Simulation summary

[HSE06 ΔSCF on r2SCAN+rVV10 geometries] Si(100)-(2×1) with every dimer capped by one OH and one H, the OH groups aligned on one side of the row, Cl atom (bonded to Si of the surface) of reacted SiHCl3 (split into Cl2H2OSi (with OH from the slab, with no bond to the surface) and Cl (on Si)), 0.85 nm⁻² coverage (remark: not checked against measurements; other products may be lower): core-level Cl 2p3/2 binding-energy shift (relative to Cl bonded to Si in gaseous SiHCl3) = -3.03 eV
[HSE06 ΔSCF on r2SCAN+rVV10 geometries] hydroxylated monoclinic HfO2(-111), with 2.3 terminal OH and 2.3 bridging OH per nm², Cl atom (bonded to Al, and to Hf of the surface) of intact adsorbed AlMe2Cl, coverage 0.76 per nm² (remark: not checked against measurements): core-level Cl 2p3/2 binding-energy shift (relative to Cl bonded to Al in gaseous AlMe2Cl) = -1.59 eV
[PBEsol ΔSCF on r2SCAN+rVV10 geometries] β-Si₃N₄ (0001) surface without adsorbates, Cl atom (bonded to Al) of intact adsorbed AlCl3, 0.67 nm⁻² coverage (remark: not checked against measurements; the surface is metastable, as it has a lower form; at best metastable, as a reacted form is lower): core-level Cl 2p3/2 binding-energy shift (relative to Cl bonded to Al in gaseous AlCl3) = -1.00 eV
[PBEsol ΔSCF on r2SCAN+rVV10 geometries] bare (110)-oriented molybdenum surface, Cl atom (bonded to Hf, and to 3 Mo of the surface; one of 2 alike) of intact adsorbed HfCp2Cl2, 0.89 nm⁻² coverage (remark: not checked against measurements; at best metastable, as a reacted form is lower): core-level Cl 2p3/2 binding-energy shift (relative to Cl bonded to Hf in gaseous HfCp2Cl2, after adding the adsorbate-free surface's work function) = 0.36 eV
[PBEsol ΔSCF on r2SCAN+rVV10 geometries] clean RuAl(110) slab, Cl atom (bonded to Al and 2 Ru of the surface) of reacted AlMe2Cl (split into C2H6Al (on Ru) and Cl (on Al and Ru)), 1.00 nm⁻² coverage (remark: not checked against measurements; other products may be lower): core-level Cl 2p3/2 binding-energy shift (relative to Cl bonded to Al in gaseous AlMe2Cl, after adding the adsorbate-free surface's work function) = -1.60 eV
[PBEsol ΔSCF on r2SCAN+rVV10 geometries] bare Rh(111), Cl atom (bonded to 3 Rh of the surface) of reacted SiCl4 (split into Cl3Si (on Rh) and Cl (on Rh)), coverage 1.01 per nm² (remark: not checked against measurements; other products may be lower): core-level Cl 2p3/2 binding-energy shift (relative to Cl bonded to Si in gaseous SiCl4, after adding the adsorbate-free surface's work function) = -2.64 eV
[PBEsol ΔSCF on r2SCAN+rVV10 geometries] α-cristobalite SiO2(101) with 4.9 single silanols per nm², Cl atom (in CH3Cl3Mo; bonded to Mo; one of 3 alike) of the adsorbed product of the step O-MoCl4* + AlMe3 → O-MoMeCl3* + AlMe2Cl (earlier: MoCl5 binds at O-H and loses Cl as HCl), coverage 0.61 per nm² (remark: not checked against measurements; the product may have lower forms): core-level Cl 2p3/2 binding-energy shift (relative to Cl bonded to H in gaseous HCl) = -2.62 eV
[PBEsol ΔSCF on r2SCAN+rVV10 geometries] bare Ir(111), Cl atom (in Cl3Hf; bonded to Hf, and to Ir of the surface) of the adsorbed product of the step HfCl4 → HfCl3* + Cl*, coverage 0.98 per nm² (remark: not checked against measurements; the product may have lower forms): core-level Cl 2p3/2 binding-energy shift (relative to Cl bonded to Hf in gaseous HfCl4, after adding the adsorbate-free surface's work function) = -1.74 eV
[RPBE ΔSCF on r2SCAN+rVV10 geometries] bare Ru(0001), Cl atom (in Cl2MoO; bonded to Mo, and to Ru of the surface) of the adsorbed product of the step MoO2Cl2 → MoOCl2* + O*, coverage 0.99 per nm² (remark: not checked against measurements; the product may have lower forms): core-level Cl 2p3/2 binding-energy shift (relative to Cl bonded to Mo in gaseous MoO2Cl2, after adding the adsorbate-free surface's work function) = -2.67 eV
[r2SCAN ΔSCF on r2SCAN+rVV10 geometries] amorphous InGaZnO₄ with 6.9 OH groups/nm², Cl atom (bonded to Si, and to Zn of the surface) of intact adsorbed Si2Cl6, 0.86 nm⁻² coverage (remark: not checked against measurements; one small patch, and a learned potential made the glass; the surface is metastable, as it has a lower form; at best metastable, as a reacted form is lower; a bond of the surface opens): core-level Cl 2p3/2 binding-energy shift (relative to Cl bonded to Si in gaseous Si2Cl6) = -2.75 eV, initial-state part of the Cl 2p3/2 shift (relative to Cl bonded to Si in gaseous Si2Cl6) = -1.40 eV, final-state (screening) part of the Cl 2p3/2 shift (relative to Cl bonded to Si in gaseous Si2Cl6) = -1.35 eV
[PBEsol ΔSCF on r2SCAN+rVV10 geometries] bare (111)-oriented copper surface, Cl atom (in Al2Cl5; bonded to Al, and to Cu of the surface; one of 2 alike) of reacted Al2Cl6 (split into Al2Cl5 (on Cu) and Cl (on Cu)), 1.14 nm⁻² coverage (remark: not checked against measurements; other products may be lower): core-level Cl 2p3/2 binding-energy shift (relative to Cl bonded to Al in gaseous Al2Cl6, after adding the adsorbate-free surface's work function) = -2.71 eV
[r2SCAN ΔSCF on r2SCAN+rVV10 geometries] CoSi₂(111) (bare, Si-Co-Si termination), Cl atom (in Cl3Hf; bonded to Hf) of reacted HfCl4 (split into Cl3Hf (on Co and Si) and Cl (on Co and Si)), 0.91 nm⁻² coverage (remark: not checked against measurements; other products may be lower): core-level Cl 2p3/2 binding-energy shift (relative to Cl bonded to Hf in gaseous HfCl4, after adding the adsorbate-free surface's work function) = -2.59 eV, initial-state part of the Cl 2p3/2 shift (relative to Cl bonded to Hf in gaseous HfCl4, after adding the adsorbate-free surface's work function) = -0.43 eV, final-state (screening) part of the Cl 2p3/2 shift (relative to Cl bonded to Hf in gaseous HfCl4, after adding the adsorbate-free surface's work function) = -2.16 eV
[PBEsol ΔSCF on r2SCAN+rVV10 geometries] hydroxylated alpha-phase Al₂O₃ (0001) with 15.3 × 10¹⁴ bridging OH groups per cm², Cl atom (in Cl2HHfO; bonded to Hf; accepting an H bond from O; Cl-Hf 2.43 Å) of the adsorbed product of the step O-HfCl3* + H2O → O-HfCl2(OH)* + HCl (earlier: HfCl4 binds at O-H and loses Cl as HCl), 0.73 nm⁻² coverage (remark: not checked against measurements; the product may have lower forms): core-level Cl 2p3/2 binding-energy shift (relative to Cl bonded to Hf in gaseous HfCl4) = -3.07 eV
[RPBE ΔSCF on r2SCAN+rVV10 geometries] bare (111)-oriented aluminum surface, Cl atom (in Cl3Si; bonded to Si; one of 2 alike) of reacted SiCl4 (split into Cl3Si (on Al) and Cl (on Al)), 0.91 nm⁻² coverage (remark: not checked against measurements; other products may be lower): core-level Cl 2p3/2 binding-energy shift (relative to Cl bonded to Si in gaseous SiCl4, after adding the adsorbate-free surface's work function) = -3.32 eV
[PBEsol ΔSCF on r2SCAN+rVV10 geometries] clean m-ZrO₂(1̄11), Cl atom (in Cl4Si2; bonded to Si, and to Zr of the surface) of reacted Si2Cl6 (split into Cl4Si2 (on O and Zr) and 2 × Cl (on Zr)), 0.75 nm⁻² coverage (remark: not checked against measurements; other products may be lower): core-level Cl 2p3/2 binding-energy shift (relative to Cl bonded to Si in gaseous Si2Cl6) = -0.89 eV
[RPBE ΔSCF on r2SCAN+rVV10 geometries] bare (0001)-oriented cobalt surface, Cl atom (bonded to Mo, and to 2 Co of the surface) of intact adsorbed MoO2Cl2, 1.19 nm⁻² coverage (remark: not checked against measurements; partly dissociated, with a bond stretched by over 18%; at best metastable, as a reacted form is lower): core-level Cl 2p3/2 binding-energy shift (relative to Cl bonded to Mo in gaseous MoO2Cl2, after adding the adsorbate-free surface's work function) = -2.94 eV
[r2SCAN ΔSCF on r2SCAN+rVV10 geometries] clean NiAl(110) slab, Cl atom (in Cl2HSi; bonded to Si; one of 2 alike) of reacted SiHCl3 (split into Cl2HSi (on Ni) and Cl (on Al and Ni)), 1.08 nm⁻² coverage (remark: not checked against measurements; other products may be lower): core-level Cl 2p3/2 binding-energy shift (relative to Cl bonded to Si in gaseous SiHCl3, after adding the adsorbate-free surface's work function) = -2.65 eV, initial-state part of the Cl 2p3/2 shift (relative to Cl bonded to Si in gaseous SiHCl3, after adding the adsorbate-free surface's work function) = -0.04 eV, final-state (screening) part of the Cl 2p3/2 shift (relative to Cl bonded to Si in gaseous SiHCl3, after adding the adsorbate-free surface's work function) = -2.61 eV
[PBEsol ΔSCF on r2SCAN+rVV10 geometries] bare rutile TiO2(110), Cl atom (in ClMoO2; bonded to Mo, and to Ti of the surface) of the adsorbed product of the step MoO2Cl2 → MoO2Cl* + Cl*, coverage 0.87 per nm² (remark: not checked against measurements; the product may have lower forms): core-level Cl 2p3/2 binding-energy shift (relative to Cl bonded to Mo in gaseous MoO2Cl2) = -2.16 eV
[RPBE ΔSCF on r2SCAN+rVV10 geometries] bare NiSi(010), in the setting Pnma, whose b is the shortest axis, Cl atom (bonded to Ta, and to Ni of the surface; Cl-Ta 2.39 Å, Cl-surface Ni 2.26 Å) of intact adsorbed TaCl5, coverage 0.89 per nm² (remark: not checked against measurements; the thin slab distorts; the surface is metastable, as it has a lower form; at best metastable, as a reacted form is lower): core-level Cl 2p3/2 binding-energy shift (relative to Cl bonded to Ta in gaseous TaCl5, 2.27 Å from its heavy neighbour, after adding the adsorbate-free surface's work function) = -2.46 eV
[PBEsol ΔSCF on r2SCAN+rVV10 geometries] hydroxylated bixbyite In₂O₃(111) substrate with 3.4 × 10¹⁴ bridging OH groups/cm², Cl atom (in ClMoO2; bonded to Mo) of the adsorbed product of the step O-H* + MoO2Cl2 → O-MoO2Cl* + HCl, 0.56 nm⁻² coverage (remark: not checked against measurements; the product may have lower forms): core-level Cl 2p3/2 binding-energy shift (relative to Cl bonded to Mo in gaseous MoO2Cl2) = -1.95 eV
[PBEsol ΔSCF on r2SCAN+rVV10 geometries] clean AlN(101̄0) slab, Cl atom (in Cl3Si; bonded to Si; one of 2 alike) of reacted SiCl4 (split into Cl3Si (on Al and N) and Cl (on Al)), 1.08 nm⁻² coverage (remark: not checked against measurements; other products may be lower): core-level Cl 2p3/2 binding-energy shift (relative to Cl bonded to Si in gaseous SiCl4) = -1.80 eV
[PBEsol ΔSCF on r2SCAN+rVV10 geometries] bare (110)-oriented tungsten surface, Cl atom (in Cl2MoO; bonded to Mo, and to W of the surface) of the adsorbed product of the step MoO2Cl2 → MoOCl2* + O*, 0.88 nm⁻² coverage (remark: not checked against measurements; the product may have lower forms): core-level Cl 2p3/2 binding-energy shift (relative to Cl bonded to Mo in gaseous MoO2Cl2, after adding the adsorbate-free surface's work function) = -2.94 eV
[r2SCAN ΔSCF on r2SCAN+rVV10 geometries] bare MgO(100), Cl atom (bonded to B, and to Mg of the surface; one of 3 alike) of intact adsorbed BCl3, coverage 0.71 per nm² (remark: not checked against measurements; a bond of the surface opens): core-level Cl 2p3/2 binding-energy shift (relative to Cl bonded to B in gaseous BCl3) = -3.10 eV, initial-state part of the Cl 2p3/2 shift (relative to Cl bonded to B in gaseous BCl3) = -1.88 eV, final-state (screening) part of the Cl 2p3/2 shift (relative to Cl bonded to B in gaseous BCl3) = -1.22 eV
[PBEsol ΔSCF on r2SCAN+rVV10 geometries] bare rutile SnO2(110), Cl atom (bonded to Sn of the surface) of the adsorbed product of the step MoO2Cl2 → MoO2Cl* + Cl*, coverage 0.78 per nm² (remark: not checked against measurements; the product may have lower forms): core-level Cl 2p3/2 binding-energy shift (relative to Cl bonded to Mo in gaseous MoO2Cl2) = -2.50 eV